Simulation summary

compound; system; functional; remark; Bader electron transfer from the defect to the electrode; H–Hf bond length, the shortest bond of the H atom [Å]; Bader charge on H [e]
extra H atom at an interstitial site in a stack of monoclinic HfO₂(001) between TiN(111) electrodes; m-HfO₂, interface 1, distance to outer electrode plane 8.2 Å, defect density 6.3×10¹³/cm²; r²SCAN; one site in one model; -0.01; 1.94; -0.54